GGA-PBEsol gives a two-dimensional crystal of ordered W0.25Mo0.75Se0.25Te1.75 a density of states within about 0.2 eV of the Fermi level of 0.283 states/eV per atom. PBE+D3(BJ) predicts that MoNbS8W2 in #25 has a longest distance from Mo to its first shell of neighbours of 2.416 Å. GGA-PBEsol gives BaCdPb2 in Amm2 a lowest optical phonon at the zone centre (negative if imaginary) of 33.44 cm⁻¹. GGA-PBE gives a two-dimensional crystal of Sb3ScSe2Te4 (uniaxially strained in-plane by +1.2%, normal to a shortest lattice vector) an energy relative to the unstrained cell of 0.588 meV/atom and a uniaxial stress, positive in tension of 0.524 N/m.